| Formula | Space group | Method | Stiffness matrix element C44 [GPa] | ν_VRH | v_L (polycrystal) [km/s] | Speed of sound (shear waves, polycrystal) [km/s] | Debye temperature Θ_D from the average sound velocity [K] |
|---|---|---|---|---|---|---|---|
| Cr3Mo3Sn2 | R-3 | SevenNet-l3i5 (machine-learned potential) | 43.65 | 0.397 | 5.271 | 2.177 | 295.4 |